Formula, Symmetry, Functional, net magnetic moment μ [μB/atom]
Na2SnS3, Cc, PBEsol, 0.00
PtRh2O4, P4_2/mmc, r²SCAN, 0.35